Calculated properties

crystal	system	method	remark	result
a-InGaZnO4 at a low density of 5.24 g/cm³	O atom (bonded to 2 Ga and 1 Zn; 3.35 Å from the defect) at an O vacancy holding one H (charge +1; as H on metal; the missing O was bonded to 2 In and 1 Zn; nearest metals In at 2.0 Å, In at 2.1 Å, Zn at 2.2 Å, Zn at 3.1 Å and Ga at 3.2 Å)	LAK on r²SCAN geometries	such values missed their lab check; a learned potential made the glass	¹⁷O quadrupolar coupling constant C_Q 4.49 MHz
non-crystalline Ga-Zn oxide of metal composition Ga:Zn = 5:1	O atom (bonded to 3 Ga and 1 Zn; 3.56 Å from the defect) at interstitial H (charge +1; as a hydroxyl; nearest metals Ga at 2.4 Å, Zn at 2.4 Å, Ga at 2.6 Å, Ga at 3.1 Å and Ga at 3.2 Å)	r2SCAN meta-GGA	such values missed their lab check; a learned potential made the glass	¹⁷O quadrupolar coupling constant C_Q 3.81 MHz; EFG tensor asymmetry 0.42
amorphous In-Ga-Zn oxide (In:Ga:Zn = 1:1:2)	O atom (bonded to 1 In and 3 Zn at 1.96 to 2.22 Å), defect-free, quenched sample 1	r2SCAN meta-GGA	such values missed their lab check; a learned potential made the glass	¹⁷O quadrupolar coupling constant C_Q -2.26 MHz; EFG tensor asymmetry 0.83
amorphous 5:1:6 indium-gallium-zinc oxide	O atom (bonded to 1 In, 1 Ga and 2 Zn; 2.89 Å from the defect) at interstitial H (charge +1; as a hydroxyl; nearest metals Zn at 2.4 Å, Zn at 2.6 Å, In at 2.7 Å, In at 2.9 Å and Zn at 3.0 Å)	LAK on r²SCAN geometries	such values missed their lab check; a learned potential made the glass	¹⁷O quadrupolar coupling constant C_Q -2.16 MHz
amorphous In-Ga oxide (In:Ga = 1:5)	O atom (bonded to 2 In and 2 Ga; 3.37 Å from the defect) at an O vacancy holding one H (charge -1; as H on metal; the missing O was bonded to 3 Ga; nearest metals Ga at 1.6 Å, In at 1.8 Å, Ga at 2.1 Å, Ga at 3.1 Å and Ga at 3.4 Å)	LAK on r²SCAN geometries	such values missed their lab check; a learned potential made the glass; metals trap two of the electrons, and in HSE06 such forms are almost never as stable as charge +1	¹⁷O quadrupolar coupling constant C_Q 1.71 MHz
non-crystalline In-Ga oxide of metal composition In:Ga = 1:1	O atom (bonded to 2 In and 1 Ga; 2.87 Å from the defect) at an O vacancy holding one H (charge +1; as H on metal; the missing O was bonded to 1 In and 2 Ga; nearest metals Ga at 1.7 Å, In at 2.2 Å, Ga at 2.8 Å, In at 3.4 Å and Ga at 3.6 Å)	LAK on r²SCAN geometries	such values missed their lab check; a learned potential made the glass; includes a lasting rearrangement of the glass	¹⁷O quadrupolar coupling constant C_Q 4.94 MHz
amorphous 3:1:1 indium-gallium-zinc oxide	O atom (bonded to 3 In and 1 Zn at 1.96 to 2.32 Å), pristine structure from quench run 3	r2SCAN meta-GGA	such values missed their lab check; a learned potential made the glass	¹⁷O quadrupolar coupling constant C_Q -2.10 MHz; EFG tensor asymmetry 0.62
amorphous 3:1:2 indium-gallium-zinc oxide	O atom (bonded to 1 In, 1 Ga and 1 Zn at 1.85 to 2.08 Å) (the lower in coupling of 2 such), pristine structure from quench run 6	LAK on r²SCAN geometries	such values missed their lab check; a learned potential made the glass	¹⁷O quadrupolar coupling constant C_Q 3.64 MHz
amorphous 3:2:1 indium-gallium-zinc oxide	O atom (bonded to 3 In and 1 Zn at 1.94 to 2.41 Å), pristine structure from quench run 2	HSE06 on r²SCAN geometries	such values missed their lab check; a learned potential made the glass	¹⁷O quadrupolar coupling constant C_Q 2.54 MHz
non-crystalline In-Ga oxide of metal composition In:Ga = 3:1	O atom (bonded to 2 In and 1 Ga; 3.73 Å from the defect) at interstitial H (charge -1; as a hydroxyl; nearest metals In at 2.6 Å, Ga at 2.8 Å, Ga at 2.8 Å, In at 2.9 Å and Ga at 3.0 Å)	HSE06 on r²SCAN geometries	such values missed their lab check; a learned potential made the glass; it may ionize in a larger cell; metals trap two of the electrons, and in HSE06 such forms are almost never as stable as charge +1	¹⁷O quadrupolar coupling constant C_Q 5.93 MHz
amorphous 1:3:6 indium-gallium-zinc oxide	O atom (bonded to 4 Zn; 3.38 Å from the defect) at an O vacancy (charge +2; the missing O was bonded to 1 Ga and 3 Zn; nearest metals Zn at 1.9 Å, Zn at 2.4 Å, Ga at 2.8 Å, Zn at 3.0 Å and Zn at 3.1 Å)	HSE06 on r²SCAN geometries	such values missed their lab check; a learned potential made the glass	¹⁷O quadrupolar coupling constant C_Q 1.69 MHz
non-crystalline In-Ga oxide of metal composition In:Ga = 2:1	O atom (bonded to 3 In and 1 Ga; 2.58 Å from the defect) at interstitial H (charge -1; as a hydroxyl; nearest metals In at 2.4 Å, In at 2.5 Å, In at 2.6 Å, Ga at 2.8 Å and In at 3.1 Å)	HSE06 on r²SCAN geometries	such values missed their lab check; a learned potential made the glass; the structure isn't a minimum in HSE06; it may ionize in a larger cell; metals trap two of the electrons, and in HSE06 such forms are almost never as stable as charge +1	¹⁷O quadrupolar coupling constant C_Q -2.27 MHz
amorphous 1:4:1 indium-gallium-zinc oxide	O atom (bonded to 1 In and 2 Ga; 2.53 Å from the defect) at interstitial H (charge +1; as a hydroxyl; nearest metals Ga at 2.5 Å, Ga at 2.5 Å, Ga at 2.7 Å, Ga at 2.7 Å and Ga at 2.8 Å)	LAK on r²SCAN geometries	such values missed their lab check; a learned potential made the glass	¹⁷O quadrupolar coupling constant C_Q 5.16 MHz
amorphous 2:1:3 indium-gallium-zinc oxide	O atom (bonded to 2 In and 1 Ga; 3.08 Å from the defect) at an O vacancy holding one H (charge -1; as H on metal; the missing O was bonded to 2 In, 1 Ga and 1 Zn; nearest metals In at 2.1 Å, Zn at 2.1 Å, Ga at 2.1 Å, In at 2.2 Å and Zn at 3.3 Å)	r2SCAN meta-GGA	such values missed their lab check; a learned potential made the glass; metals trap two of the electrons, and in HSE06 such forms are almost never as stable as charge +1; includes a lasting rearrangement of the glass	¹⁷O quadrupolar coupling constant C_Q 5.48 MHz; EFG tensor asymmetry 0.45
amorphous 4:2:3 indium-gallium-zinc oxide	O atom (bonded to 2 In and 2 Zn; 2.79 Å from the defect) at an O vacancy holding one H (charge +1; as H on metal; the missing O was bonded to 1 In, 1 Ga and 2 Zn; nearest metals Zn at 1.8 Å, Zn at 2.1 Å, In at 2.5 Å, Ga at 2.9 Å and Zn at 3.4 Å)	HSE06 on r²SCAN geometries	such values missed their lab check; a learned potential made the glass	¹⁷O quadrupolar coupling constant C_Q 3.22 MHz
amorphous 2:1:1 indium-gallium-zinc oxide	O atom (bonded to 2 In and 2 Zn; to 2 In and 1 Zn without the defect; 3.90 Å from the defect) at interstitial H (charge -1; as a hydroxyl; nearest metals Ga at 2.4 Å, Zn at 2.5 Å, In at 2.6 Å, Zn at 2.7 Å and Ga at 3.1 Å)	HSE06 on r²SCAN geometries	such values missed their lab check; a learned potential made the glass; metals trap two of the electrons, and in HSE06 such forms are almost never as stable as charge +1; includes a lasting rearrangement of the glass	¹⁷O quadrupolar coupling constant C_Q 3.91 MHz